crystal	case	theory	remark	result
mixed adlayer of H$_{2}$S, SH and H on sphalerite-structure ZnS(110), formed by adsorbing one molecule per top-layer Zn and dissociating a third of the molecules	band of the scissor of SH2 bonded to Zn (2 modes per cell) at the reacting site after the step S-H* + HfCl4 → S-HfCl3* + HCl, 1.2 nm² supercell	rev-vdW-DF2	the product may have lower forms	intensity-weighted band centre (harmonic) 1120 cm-1
hydroxyl-covered (0001) face of alpha-Al$_{2}$O$_{3}$ with 15.3 bridged OH groups/nm²	band of the O-H stretch of hydrogen-bonded OH bonded to two Al and Hf (the lower in wavenumber of 2 such; one mode per cell) at the reacting site after the step O-H* + Hf(OMe)4 → O-Hf(OMe)3* + MeOH, 1.4 nm² supercell	r2SCAN+rVV10	such values missed their lab check in r2SCAN+rVV10; the product may have lower forms	band position (harmonic approximation) 3622 cm-1; harmonic band position after H → D exchange 2633 cm-1
clean Al(111)	band of the rock of CH3 bonded to N (the 3rd highest in wavenumber of 3 such; one mode per cell) at the reacting site after the step SiMe3* → SiMe2* + Me* (earlier: SiMe3(NMe2) dissociates at its bond to NMe2), 1.1 nm² supercell	rev-vdW-DF2	such values missed their lab check in r2SCAN+rVV10; the product may have lower forms	band position (harmonic approximation) 1070 cm-1
bare Mo(110)	band of the symmetric Mo-C stretch of CH3 bonded to three Mo (one mode per cell) at the reacting site after the step NMe2* → NMe* + CH3* (earlier: NMe2 is adsorbed alone), 1.1 nm² cell	rev-vdW-DF2	such values missed their lab check in r2SCAN+rVV10; the product may have lower forms	band position (harmonic approximation) 393 cm-1